Computed values

When a (1 0 1) slab of LaMnSbTe (P4/nmm) is calculated with r2SCAN+rVV10, the E_vac − EF is 4.4 eV.

When a (12-32) slab of Nb-V-Mn compound Nb2VMn3 (R-3m) is calculated with DFT (r2SCAN), the E_vac − EF is 3.8 eV.